First-principles data

Q: What does SevenNet-l3i5+D3(BJ) (machine-learned potential) give for rhombohedral Mg1 O8 Zn7 (R3m)?
A: The heat of formation is -1.60 eV per atom.

Q: What does MACE-MPA-0 (machine-learned potential) give for monoclinic Cd1 Mg2 Te4 Zn1 (Cm)?
A: The heat of formation is -0.69 eV per atom.

Q: What does DFT (LDA) give for MgZnW2O8 (P2) (remark: doubtful: it includes the strain energy of another functional's geometry)?
A: The heat of formation is -2.55 eV per atom.

Task: estimate the r2SCAN+D3(BJ) result for CsBr (P63/mmc).
Answer: heat of formation -2.10 eV per atom
As measured, CsBr (CsCl type, Pm-3m) has a formation enthalpy of -394.4 kJ/mol (298 K).